With r²SCAN+rVV10, we obtain for PdPt₃S₈ (R-3m, rhombohedral) a cell volume per atom of 19.8 Å3/atom.